Calculated properties

lanthanum boride LaB₆ (No. 221), neutral La self-interstitial (Laᵢ), 28-atom cell
functional: DFT-r2SCAN
maximum atomic displacement in the host lattice: 0.610 Å

tantalum tungsten molybdenum phosphide TaWMoP₃ (No. 156), substitutional C impurity at the P site (C_{P}) (next to 3 Ta and 3 W), 1 in 12
functional: DFT-PBE
D(E) averaged from about 0.4 eV below to about 0.4 eV above EF: 0.398 states/eV per atom

Ga3Al3AsP5 (Cm)
functional: DFT-PBEsol
harmonic average of the effective mass of holes over crystal directions: 0.257 m₀
G_VRH: 47.60 GPa
Young's modulus (Voigt–Reuss–Hill average): 120.0 GPa
maximum phonon frequency at Γ (simulation cell): 435.0 cm⁻¹
mixing enthalpy with respect to Cm GaAlAs₂ and Cm GaAlP₂: 0.293 meV atom⁻¹
Hill-averaged Poisson ratio: 0.261

(0001)-oriented hcp Tl surface, 8.3 Å film
functional: DFT-PBE
D(E) averaged from about 0.2 eV below to about 0.2 eV above EF: 0.823 states/eV per atom

ordered Hf₀.₅Zr₀.₅O₂ (No. 65), neutral Hf-site vacancy (V_{Hf}), 24-atom cell
functional: DFT-PBE
theoretical widest band gap in the vicinity of the Fermi level: 3.623 eV
theoretical gap between the highest occupied and lowest unoccupied levels: 3.623 eV

(100)-oriented In₃PAsSb surface (No. 44), 6.5 Å film
functional: DFT-HSE06
theoretical bandgap: 0.58 eV

CsRbPtI6 (F-43m)
functional: PBE+SOC
remark: doubtful: the gap is so narrow that the bands may be inverted
average electron effective mass: 0.37 m₀

titanium tantalum niobium carbide TiTa₂NbC₄ (No. 10), neutral Ti-site vacancy (V_{Ti}), 32-atom cell
functional: DFT-PBEsol
D(E) averaged from about 0.4 eV below to about 0.4 eV above EF: 0.284 states/eV per atom

HfO2, (001) film, about 10 Å thick
functional: DFT-PBE
theoretical bandgap: 3.71 eV

cobalt nickel selenide CoNiSe₄ (No. 10)
functional: DFT-PBEsol
D(E) averaged from about 0.2 eV below to about 0.2 eV above EF: 0.607 states/eV per atom
G_VRH: 47.25 GPa
Young's modulus (Voigt–Reuss–Hill average): 125.2 GPa

cadmium aluminum gallium selenide CdAlGaSe₄ (No. 5)
functional: DFT (LDA)
theoretical bandgap: 1.55 eV

scandium gallium zinc oxide ScGaZnO₄ (No. 160), (112̄0) facet, 8.2 Å film
functional: DFT-PBEsol
surface energy σ: 1.14 J m-2

Mo4S3Se4Te (P3m1)
functional: DFT-HSE06
theoretical gap between the highest occupied and lowest unoccupied levels: 0.146 eV

Cs2Pt3S4 (Fmmm)
functional: DFT-PBE
remark: doubtful
average electron effective mass: 1.16 m₀

alpha-quartz SiO2 (P3121), neutral Si vacancy, 27-atom cell
functional: HSE06@PBE
theoretical widest band gap in the vicinity of the Fermi level: 4.032 eV
theoretical gap between the highest occupied and lowest unoccupied levels: 1.073 eV
total spin magnetic moment of the cell: 4 μ_B
maximum local spin moment: 0.577 μ_B
lab value: undoped SiO2 (quartz, P3121): band gap 9.0 eV (approximate)

Ti2CN (R-3m), (11-20) surface, 4.5 Å film
functional: DFT-PBEsol
surface energy σ: 3.64 J m-2

Ag-Al compound AgAl (No. 166)
functional: DFT-PBEsol
unit-cell parameter a: 2.920 Å
c lattice constant: 13.18 Å

(010)-oriented NbWGe₂Si₂ surface (No. 38), 9.4 Å film
functional: DFT-PBEsol
remark: doubtful: it includes the strain energy of another functional's geometry
surface energy σ: 2.14 J m-2

Mg-Mo-Al compound MgMo₄Al (No. 12), neutral Mo-on-Mg antisite (Mo_{Mg}), 36-atom cell, from the pure elements
functional: r2SCAN+rVV10
remark: doubtful: it includes the strain energy of another functional's geometry
E_f: -0.77 eV

lead mercury sulfide PbHgS₂ (No. 160)
functional: DFT-PBEsol
cell volume per atom: 26.5 Å³ per atom

MoSSe (P-3m1), sheet, 1 layer
functional: PBE+D3(BJ)
heat of formation: -0.74 eV per atom

(112̄0)-oriented ordered Ga₀.₅Al₀.₅As surface (No. 156), 8.0 Å film
functional: HSE06@PBE
IP: 5.72 eV

W₃S₄Se₂ (No. 156), substitutional Br impurity at the S site (Br_{S}) (site 2 of 4), 1 in 16
functional: DFT-PBE
theoretical widest band gap in the vicinity of the Fermi level: 0.522 eV
theoretical gap between the highest occupied and lowest unoccupied levels: 0.000 eV

hafnium platinum nickel silicide Hf₂Pt₅NiSi₈ (No. 6)
functional: DFT-r2SCAN
average distance from Hf to its 10 nearest neighbors: 2.760 Å

Mg2SiGeO6 (Cm), neutral Mg vacancy (6-fold site), 30-atom cell
functional: DFT-PBE
total spin magnetic moment of the cell: 2 μ_B
maximum local spin moment: 0.454 μ_B

GeSi3O8 (C2/m)
functional: DFT-PBEsol
unit-cell parameter a: 8.487 Å
lattice constant b: 5.474 Å
c lattice constant: 4.255 Å

(101̄0)-oriented wurtzite LiCl surface, 13.6 Å film
functional: DFT-PBE
average nearest-neighbor distance: 2.341 Å
film thickness (nucleus to nucleus): 11.48 Å
minimum nearest-neighbour distance: 2.258 Å

silver copper mercury iodide AgCuHgI₄ (No. 16)
functional: GFN1-xTB (tight binding)
remark: doubtful
theoretical widest band gap in the vicinity of the Fermi level: 2.944 eV

indium telluride InTe, substitutional Br impurity at the Te site (Br_{Te}) in a sheet, 1 in 18
functional: DFT-r2SCAN
remark: doubtful
ΔE_sub: 0.44 eV

molybdenum rhenium sulfide MoReS₄ (No. 6), two-dimensional (2D) nanosheet, 1 layer
functional: PBE+D3(BJ)
work function: 4.51 eV

Cr₂GaC MAX phase
functional: DFT-r2SCAN
D(E) averaged from about 0.4 eV below to about 0.4 eV above EF: 0.794 states/eV per atom

ordered In₀.₂₅Ga₀.₇₅Se (No. 156), substitutional Te impurity at the Se site (Te_{Se}) (site 4 of 4), 1 in 16
functional: SevenNet-l3i5 (machine-learned potential)
remark: doubtful: it includes the strain energy of another functional's geometry
ΔE_sub: 0.48 eV